Calculations on the aqueous cleavage of the Si-N bond of Si(SiH3)3-NHSiH3 (a cluster model of silicon-rich nitride) by acid hydrolysis with H3O⁺ (3 further explicit waters, etchant at 1 mol/L, associative path) with ωB97M-V/SMD//B3LYP-D4 (remark: this method missed its lab check) yield an electronic energy of the reactant complex relative to the separated reactants of -41.1 kJ/mol, an electronic energy of the intermediate relative to the separated reactants (adduct) of -44.4 kJ/mol, an electronic energy of the second transition state relative to the separated reactants (Si-N breaks and H transfer) of -32.3 kJ/mol and an electronic energy of the product complex relative to the separated reactants of -85.0 kJ/mol.